{"compound": "β-NiZn", "space_group": "No. 221", "method": "DFT-PBEsol", "electronic DOS in a window of about ±0.4 eV centered on the Fermi energy [states/eV per atom]": 0.477}
{"compound": "L1₂-ordered Pt₃Ag", "method": "DFT-PBEsol", "electronic DOS in a window of about ±0.2 eV centered on the Fermi energy [states/eV per atom]": 0.874, "modulus of rigidity (Hill average) [GPa]": 75.07, "Hill-averaged Young's modulus [GPa]": 204.1, "C11 [GPa]": 308.0, "C12 [GPa]": 208.8, "C44 [GPa]": 99.15}
{"compound": "InGa₃P₄", "space_group": "No. 6", "method": "DFT-PBE", "⟨d⟩ from the P site to its 4 NNs [Å]": 2.435}
{"compound": "bcc Cr", "method": "PET-OMat-S (machine-learned potential)", "modulus of rigidity (Hill average) [GPa]": 117.9, "Hill-averaged Young's modulus [GPa]": 296.6, "C11 [GPa]": 418.7, "C12 [GPa]": 96.43, "C44 [GPa]": 95.51, "experimental value": "shear modulus = 115 GPa (293 K, isotropic aggregate), Young's modulus = 279 GPa (bcc), C11 = 339.8 GPa (bcc, 298 K), C12 = 67.8 GPa (bcc, single crystal, 298 K, adiabatic), C44 = 103 GPa (bcc, single crystal, 77 K, adiabatic)"}
{"compound": "BAlSb₂", "space_group": "No. 115", "system": "ε_[110] = +2.4%, uniaxial", "method": "DFT-PBEsol", "strain energy [meV atom⁻¹]": 2.880, "longitudinal stress in uniaxial tension (+) or compression (−) [GPa]": 1.860}
{"compound": "TiPdSi₂", "space_group": "No. 26", "system": "-1% equibiaxial strain in (010)", "method": "DFT-PBE", "lattice parameter a [Å]": 3.711, "b [Å]": 10.38, "c lattice constant [Å]": 6.160, "mass density [g/cm3]": 5.893, "mean nearest-neighbour distance [Å]": 2.480, "shortest Si nearest-neighbour distance [Å]": 2.408}
{"compound": "NiCoSi₄", "space_group": "No. 166", "system": "pressure: 1.5 GPa", "method": "optB88-vdW", "electronic DOS in a window of about ±0.2 eV centered on the Fermi energy [states/eV per atom]": 0.197}
{"compound": "Fe3Ni4Hg", "space_group": "Pmmm", "system": "+0.8% biaxial strain in the (001) plane", "method": "PET-OMat-S (machine-learned potential)", "strain energy [meV atom⁻¹]": 0.815, "mean biaxial stress (tension positive) [GPa]": 1.297}
{"compound": "monoclinic GaInO3", "space_group": "C2/m", "method": "DFT-PBE", "electron effective mass m* [m₀]": 0.20}
{"compound": "Pt4S4SeTe3", "space_group": "R3m", "method": "PET-MAD-S 1.6 (machine-learned potential)", "compression modulus [GPa]": 47}
{"compound": "SrPbZrNbO₆", "space_group": "No. 82", "method": "DFT-PBEsol", "electronic density of states at the Fermi level N(EF) [states/eV per atom]": 0.338}
{"compound": "TaW₃Mo₃", "space_group": "No. 8", "system": "+0.5% equibiaxial strain in (001)", "method": "EAM (force field)", "volume per atom [A^3/atom]": 16.2}
{"compound": "SnGe3", "space_group": "P-4m2", "method": "DFT-PBE", "volume per atom [A^3/atom]": 27.5}
{"compound": "InGa₂B₃N₆", "space_group": "No. 156", "method": "PET-MAD-S 1.6 (machine-learned potential)", "C44 [GPa]": 73.36, "Hill-averaged Poisson ratio": 0.371}
{"compound": "GaVC₂", "space_group": "No. 156", "system": "ε_[0001] = -1.5%, uniaxial", "method": "MACE-MPA-0+D3(BJ) (machine-learned potential)", "volume per atom [A^3/atom]": 11.6}
{"compound": "WSTe", "system": "isolated sheet", "method": "DFT-HSE06", "remark": "doubtful", "E_vac − E_CBM [eV]": 2.91}
{"compound": "MgZrTa₂O₈", "space_group": "No. 8", "system": "(001) plane strained biaxially by +3%, remaining dimensions unchanged", "method": "DFT-PBE", "remark": "doubtful", "hole effective mass (harmonic mean over directions) [m₀]": 1.401, "strain energy [meV atom⁻¹]": 22.00}
{"compound": "Ag₅InPO₆", "space_group": "No. 149", "method": "DFT (LDA)", "calculated energy band gap [eV]": 0.00}
{"compound": "β-tin Si", "space_group": "No. 141", "method": "DFT-PBE", "compression modulus [GPa]": 107, "experimental value": "Si (diamond, Fd-3m): bulk modulus = 98 GPa"}
{"compound": "Pt₂Ni₂GeSi₃", "space_group": "No. 6", "system": "ε_[100] = +0.75%, uniaxial", "method": "DFT-PBE", "electronic DOS in a window of about ±0.2 eV centered on the Fermi energy [states/eV per atom]": 0.261, "strain energy [meV atom⁻¹]": 0.399, "longitudinal stress in uniaxial tension (+) or compression (−) [GPa]": 1.384}
{"compound": "wurtzite BeO", "space_group": "No. 186", "method": "MACE-MPA-0 (machine-learned potential)", "compression modulus [GPa]": 187, "experimental value": "bulk modulus = 220 GPa (room temperature or extrapolated to static limit)"}
{"compound": "WMoO₆", "space_group": "No. 225", "system": "+1% equibiaxial strain in (001)", "method": "PW91", "remark": "doubtful: the gap is so narrow that the bands may be crossed or inverted", "calculated energy band gap [eV]": 0.06}
{"compound": "Sr2RuPbO6", "space_group": "I4/m", "system": "on the lattice of Sr2RuSnO6", "method": "DFT-PBE", "electronic density of states at the Fermi level N(EF) [states/eV per atom]": 0.269, "spin polarization ratio near the Fermi energy [%]": -88.36, "largest local magnetic moment (spin contribution) [μB]": 1.532}
{"compound": "Ga₂PSb", "space_group": "No. 115", "method": "PET-MAD-S 1.6 (machine-learned potential)", "volume per atom [A^3/atom]": 24.3}